First-principles data

With GGA-PBEsol, we obtain for triclinic Ga8SnGeO16 (P-1, triclinic) an enthalpy of formation of -1.88 eV atom⁻¹.